First-principles data

Calculations on SnMg2GeP4 (I-4, tetragonal) with DFT-PBEsol (remark: without LO-TO splitting) yield a highest phonon wavenumber at q = 0 (without LO–TO splitting) of 374 cm-1.